DFT results

compound	symmetry	system	theory	remark	result
Ir2AuSi2	I4/mmm	(101) surface, 3.5 Å film	BEEF-vdW	doubtful: it includes the strain energy of another functional's geometry	surface energy σ 1.72 J/m²
Fe₃PdPtNi₂	P1̄	-	MACE-MPA-0 (machine-learned potential)	-	arithmetic mean of the Voigt and Reuss shear moduli 66.63 GPa; VRH Young's modulus 177.6 GPa; highest Γ-point phonon frequency of the simulation cell 240.2 cm-1; ΔE_mix vs. C2/m Fe₃Pt₂Ni₂ and C2/m Fe₃Pd₂Ni₂ 0.018 meV/atom; Poisson's ratio (Voigt–Reuss–Hill average) 0.333; polycrystalline P-wave velocity 4.979 km s⁻¹
ordered CdS₀.₅Se₀.₅	I4₁/amd	(110)-oriented surface, thickness t = 7.8 Å	HSE06	-	theoretical minimum direct band gap 0.978 eV
Ti₈Al₇Ge	Imma	far configuration	LDA	doubtful: it includes the strain energy of another functional's geometry	E_int of the pair (< 0 for attraction) 0.043 eV
ordered Mg₀.₅Cd₀.₅S	Pmc2₁	(110)-oriented surface, thickness t = 14.1 Å	LDA	-	IP 6.39 eV
Ba₂ZnSi₂O₇	C2/c	S_O (site 4 of 4), 1 of 14 replaced	SevenNet-l3i5 (machine-learned potential)	-	substitution energy E_sub 3.20 eV
V₂Ir₃Al	P4/mmm	-	WC	-	near-Fermi-level density of states (DOS, window half-width ≈ 0.4 eV) 0.779 states/eV per atom
BaPd₄BiP₂	P4/mmm	neutral V_Pd, simulation box of 32 atoms	PBEsol	-	near-Fermi-level density of states (DOS, window half-width ≈ 0.4 eV) 0.564 states/eV per atom
Na₂TlPO₄	I4̄2m	-	LDA	-	electron effective mass 0.66 m₀
RhAu₈	I4/mmm	(100)-oriented surface, thickness t = 8.6 Å	PBEsol	doubtful	near-Fermi-level density of states (DOS, window half-width ≈ 0.2 eV) 0.441 states/eV per atom
NbFe₂	Fd3̄m	neutral V_Nb, simulation box of 24 atoms	PBEsol+DMFT	-	maximum dynamically screened moment of a d shell in the paramagnetic state 1.061 μ_B; largest instantaneous d-shell magnetic moment 2.095 μ_B
BaPbCl₄	P4/mmm	-	optB88-vdW	without LO-TO splitting	highest-frequency Γ mode without LO–TO splitting 203 cm-1
BaPd2InAl	P4/nmm	(100) surface, 4.6 Å film	r2SCAN	doubtful	near-Fermi-level density of states (DOS, window half-width ≈ 0.2 eV) 0.510 states/eV per atom
LaVO₄ (lanthanum orthovanadate)	I4₁/a	(001)-oriented surface, thickness t = 5.9 Å	HSE06	-	theoretical minimum direct band gap 5.011 eV
SrScAg2	P4/mmm	-	TM	-	near-Fermi-level density of states (DOS, window half-width ≈ 0.4 eV) 0.813 states/eV per atom
CuAgAl2S2Te2	P1	-	vdW-DF-cx	doubtful: it includes the strain energy of another functional's geometry	E_form -0.53 eV/atom
Ta₃WC₃	R3m	(112̄0)-oriented surface, thickness t = 6.1 Å	PBEsol	-	vacuum work function 4.17 eV
YNiP	P6₃/mmc	-	sX-LDA	-	near-Fermi-level density of states (DOS, window half-width ≈ 0.4 eV) 0.390 states/eV per atom
Mg2CdZnS4	I-42m	-	HSE06	-	theoretical maximum gap around the Fermi energy 3.441 eV; theoretical HOMO-LUMO energy gap ΔE_HL 3.441 eV
La₃YPtCu₃	Pmm2	-	PBEsol	-	atomic volume 23.2 A^3/atom
V₂CoPd	P4/mmm	(110)-oriented surface, thickness t = 3.7 Å	HSE06	-	vacuum work function 4.42 eV
OsTlOCl₄	-	P_O in a sheet, 1 of 4 replaced	HSE12s+SOC	-	near-Fermi-level density of states (DOS, window half-width ≈ 0.4 eV) 0.236 states/eV per atom
Y3CBi	P63/mmc	-	PBEsol	-	minimum optical phonon frequency ω_min at the Γ point (imaginary modes negative) 51.68 cm-1
Al₇P₂As₅	I4̄m2	-	PBEsol+D3(BJ)	-	theoretical maximum gap around the Fermi energy 1.314 eV; theoretical HOMO-LUMO energy gap ΔE_HL 1.314 eV
delta-Al₃Ni₂	P3̄m1	Pd_Al (6-fold site), 1 of 18 replaced	r2SCAN	-	near-Fermi-level density of states (DOS, window half-width ≈ 0.4 eV) 0.356 states/eV per atom
TaMoRh3Co3	P-6m2	-	PBEsol	-	unit cell dimension a 5.317 Å; unit-cell parameter c 4.187 Å
HfNb₃Mo₂N₆	P3m1	-	PBEsol	-	near-Fermi-level density of states (DOS, window half-width ≈ 0.4 eV) 0.404 states/eV per atom
ordered HfSn₀.₅Ge₀.₅O₄	Pmmm	-	HSEsol	-	theoretical maximum gap around the Fermi energy 3.438 eV; theoretical HOMO-LUMO energy gap ΔE_HL 3.438 eV
Ga₈Al₂N₄As₃P₃	Pm	-	PBEsol	-	theoretical energy band gap 0.00 eV
ThAu₂In	-	(110) thin film, about 12 Å thick, with palladium in place of the outermost gold	HSEsol	-	near-Fermi-level density of states (DOS, window half-width ≈ 0.2 eV) 0.393 states/eV per atom
V₁₄MoIr	P4/mmm	neutral v_V (site 5 of 5), 32-atom supercell, referenced to the pure elements	HSE06	doubtful: it includes the strain energy of another functional's geometry	E_form 2.97 eV
Sc3Ga4AlAs8	Pm	-	r2SCAN	-	atomic volume 25.1 A^3/atom